| Formula | Symmetry | Method | Average bond length from Os to its 13 closest atoms [Å] |
|---|---|---|---|
| GeOs₂Ru₂Sn₃ | P1, No. 1 | PBEsol | 2.911 |